DFT results

PBE0-D3(BJ)//ωB97X-D3(BJ) run on reaction HfCl3(OAc)(g) + e⁻ → HfCl3⁻(g) + OAc(g) (remark: not checked against measurements) finished: thermochemical onset at 0 K = 4.26 eV
optB88-vdW//rev-vdW-DF2 run on reaction RuCp2* + O* → Ru(cyclo[CCHCHCHCH])(Cp)* + OH* on Ru(0001) precovered with 5.0 O per nm², slab cell with a surface area of 1.59 nm² (remark: the same calculation in rev-vdW-DF2 missed its lab check on clean surfaces' barriers; only an estimate, as no saddle converged) finished: activation energy relative to the separately adsorbed reactants = 0.98 eV
transition-state theory on HSE06-D3(BJ)//r2SCAN+rVV10 run on Si(100)-(2×1), with one Cl on each dimer atom, reaction GeCl4 → GeCl3* + Cl* (opening one of the surface's Si-Si bonds), 1.18 nm² cell, gas at 10 Pa (remark: r2SCAN+rVV10 missed its lab check on sticking probabilities; a higher saddle may lie on the way; its electronic state is in doubt; the product can fall back, so it assumes a further step that takes 1 s; the saddle covers only part of the step) finished: log10 of the site-normalised net rate (s⁻¹) at 150 °C, parallel reactions not considered = -26.9, log10 of the site-normalised net rate (s⁻¹) at 250 °C, parallel reactions not considered = -24.2, log10 of the site-normalised net rate (s⁻¹) at 350 °C, parallel reactions not considered = -22.3, log10 of the site-normalised net rate (s⁻¹) at 450 °C, parallel reactions not considered = -21.0
ωB97X-D3(BJ) run on gaseous Ga(SiCl3)Cl2⁺, doublet, cation of: dichloro(trichlorosilyl)gallium finished: Ga–Si distance = 2.637 Å, distance from central Ga to ligand Cl = 2.068 Å, chlorine–gallium–chlorine angle = 143 deg, smallest chlorine–gallium–silicon angle = 108 deg, widest angle at gallium between Ga–Cl and Ga–Si bonds = 109 deg
r2SCAN+rVV10 run on rutile TiO2 codoped with 2 Ga_Ti and 1 W_Ti per 8 f.u., stress-free C2 structure, lowest-energy arrangement identified (remark: not checked against measurements) finished: maximum displacement of oxygen atoms from their ideal sites = 0.05 Å
r2SCAN-D4//ωB97X-D3(BJ) run on gaseous Ga(dmae), name: (2-dimethylaminoethoxo)gallium (remark: not checked against measurements) finished: ionization energy without geometry relaxation = 7.68 eV, adiabatic ionization energy = 7.38 eV
HSE06 on r2SCAN geometries run on amorphous In-Ga-Zn-O (In:Ga:Zn = 1:3:2), O atom (bonded to 2 Ga and 1 Zn; 3.17 Å from the defect) at an O vacancy holding one H (charge +1; as H on metal; the missing O was bonded to 1 In, 1 Ga and 1 Zn; nearest metals Zn at 1.7 Å, Ga at 2.0 Å, In at 2.6 Å, Ga at 3.1 Å and Ga at 3.2 Å) (remark: such values missed their lab check; a learned potential made the glass) finished: ¹⁷O quadrupole coupling C_Q (eQV_zz/h) = 4.86 MHz
ωB97M-V//ωB97X-D3(BJ) run on gas-phase dissociative ionization e⁻ + ZrCl3(NMe2) → ZrCl3⁺ + NMe2 + 2 e⁻ (remark: not checked against measurements) finished: thermochemical onset at 0 K = 11.71 eV
LAK on r2SCAN geometries run on amorphous Ga-Zn oxide (Ga:Zn = 1:2), Zn atom (neighbours O at 1.93, 2.00 and 2.01 Å; H at 1.65 Å; nearest metal Zn at 2.66 Å; 1.65 Å from the defect) at an O vacancy holding one H (charge -1; as H on metal; the missing O was bonded to 2 Ga and 1 Zn; nearest metals Ga at 1.6 Å, Ga at 1.7 Å, Zn at 2.1 Å, Zn at 2.6 Å and Zn at 3.5 Å) (remark: such values missed their lab check; a learned potential made the glass; metals trap two of the electrons, and in HSE06 such forms are almost never as stable as charge +1) finished: ⁶⁷Zn quadrupole coupling C_Q (eQV_zz/h) = 19.8 MHz, asymmetry η_Q of the quadrupole coupling tensor = 0.58
HSE06 run on α-quartz silicon dioxide (P3221, #154), aluminum-nitrogen pair (Al_Si–N_O), charge 0, spin 1, about C1 symmetry, nucleus: Si with 3 O at 1.59 Å and 1 N at 1.77 Å, 1.77 Å from the atom with the most spin (remark: the isotropic part lacks core polarization) finished: ²⁹Si principal hyperfine coupling constant (smallest in magnitude) = 25.6 MHz, ²⁹Si A-tensor principal component of second-largest magnitude = 28.0 MHz, ²⁹Si HF tensor principal value A_ii (largest in magnitude) = 28.3 MHz
PBE0-D3(BJ)//ωB97X-D3(BJ) run on dissociative electron attachment to gas-phase SbS2 yielding S⁻ and SbS (remark: not checked against measurements) finished: thermochemical onset at 0 K = 0.50 eV
HSE06 on r2SCAN geometries run on amorphous In-Ga-Zn-O (In:Ga:Zn = 3:1:1), O atom (bonded to 2 In and 3 Zn; to 2 In and 2 Zn without the defect; 2.66 Å from the defect) at interstitial H (charge -1; as H on metal; nearest metals In at 1.8 Å, Zn at 1.9 Å, Ga at 2.7 Å, In at 2.9 Å and In at 3.3 Å) (remark: such values missed their lab check; a learned potential made the glass; usually not the lowest form at this charge) finished: ¹⁷O quadrupole coupling C_Q (eQV_zz/h) = 2.61 MHz
rev-vdW-DF2 run on single P_Si defect in the first atomic layer of Ti5Si3(0001) (Si/Ti termination) (remark: this method missed its lab check on pure metals) finished: E_subst for P replacing Si, with μ(P) = E(PH3, gas) − (3/2)E(H2, gas) and μ(Si) = E(solid Si) per atom = -1.83 eV, segregation energy E_seg with respect to the same type of site at a depth of 5.1 Å (negative if this site is favoured) = -0.47 eV
HSE06 + Boltzmann transport with a constant mean free path run on LuPdIn (P-62m), r2SCAN structure (remark: not checked against measurements) finished: three-axis-averaged transverse orbital Δρ/ρ(0) at Bℓ = 100 T nm (ℓ the mean free path) = 2.4 %, three-axis-averaged transverse orbital Δρ/ρ(0) at Bℓ = 1000 T nm (ℓ the mean free path) = 52 %, orbital contribution to the longitudinal magnetoresistance at Bλ = 100 T nm, averaged over x, y and z = 0.90 %, orbital contribution to the longitudinal magnetoresistance at Bλ = 1000 T nm, averaged over x, y and z = 13 %
ωB97X-D3(BJ) run on reaction of MoO2I2 with SiH4 to form MoO2(SiH3)I and HI in the gas phase finished: new H–I bond length in the second product = 1.61 Å, MBO(H–I) for the new bond in the second product = 0.99
DD-RSH-CAM run on sinoite (disilicon dinitride oxide), cobalt at an interstitial site (Co_i) (remark: a lower state may be missing; this method missed its lab check on levels) finished: full width at half maximum of the emission band at 300 K for electron capture at charge +2 = 0.66 eV
r²SCAN run on Re impurity at the bcc-Mo Σ11(332)[1-10] STGB, 1 solute atom per 0.93 nm² (remark: this method missed its lab check) finished: E_seg at the most favorable segregation site, relative to a substitutional site in bulk Mo (negative if bound) = -0.51 eV
PBEsol on rescaled r2SCAN geometries (VASP) run on Al (Fm-3m), Ni on Al's site at the intrinsic stacking fault on (111) (remark: not checked against measurements) finished: E_seg at the site nearest the fault plane, negative for binding = 0.073 eV, segregation energy at the lowest-energy site near the fault (negative = bound) = -0.044 eV
B2GP-PLYP-D3(BJ)//ωB97X-D3(BJ) run on gaseous MoBr2(CO)4, name: dibromotetracarbonylmolybdenum (remark: the singlet is spin-contaminated, so the true gap is probably about twice this) finished: singlet energy relative to the triplet (without ZPE) = 0.21 eV
rev-vdW-DF2 run on dissociation step CCHCHCCHC(ad) → CHCCHCHC(ad) + C(ad) on C49-TiSi2(021) with silicon termination (unit cell with a < c < b) finished: d_TS(C–C) of the breaking bond = 2.14 Å, transition-state imaginary-mode wavenumber with immobile slab atoms, sign dropped = 376 cm-1, total net Bader charge of the adsorbed species in the TS geometry = -5.28 e, ΔE_ZPE‡ for the forward reaction = -0.11 eV
GGA-PBEsol run on single Ir adatom at an A-type step on Ir(111) with Sn in every other edge site (remark: the same calculation in r2SCAN+rVV10 missed its lab check on metal adatoms; the adatom is metastable, as it's lower once it enters or rearranges the surface; the added element's arrangement is assumed) finished: adsorption energy at the step foot, relative to the free atom (negative = bound) = -7.526 eV
DD-RSH-CAM run on ScAl7N8 (Cm, #8), ruthenium-for-scandium substitution (Ru_Sc), atomically ordered alloy finished: free-to-bound emission linewidth at 300 K (hole capture in charge state 0) = 0.63 eV
rev-vdW-DF2//r2SCAN+rVV10 run on bare TiN(100), reaction MoOF4 → MoOF3* + F*, 1.16 nm² cell (remark: r2SCAN+rVV10 missed its lab check on barriers) finished: activation energy E_a referenced to the adsorbed state = 0.91 eV, apparent barrier (transition state vs. separated reactants) = -3.25 eV
HSE06 run on Ni on Pt's site in free-standing monolayer 1T-PtS2 finished: ground-state charge for electron chemical potential at midgap = 0.00 e, highest accessible stable charge state q = 0.00 e, minimum stable defect charge q_min = -1 e